Calculated properties

a-SiO$_2$ (4.1 OH/nm²), reaction O-[C3H9Si]* + AlCl3 → O-AlCl2* + [C3H9Si]Cl at a full inhibitor layer of (dimethylamino)trimethylsilane (bound by SiMe3(NMe2) + H* → SiC3H9* + C2H7N; 2.8 per nm²), 1.45 nm² cell, gas at 10 Pa | transition-state theory on optB88-vdW//r2SCAN+rVV10 (remark: not checked against measurements; one patch of a glass that a learned potential made; the slab has a lower form; with estimated vibrations) | Arrhenius activation energy at 250 °C, relative to the adsorbed state: 1.15 eV | log10(k/s⁻¹) from the adsorbed state at 250 °C: 1.6 | log10(k_−1/s⁻¹) for the reverse step at 250 °C: 6.5 | log10 of the reaction probability at 250 °C: -7.7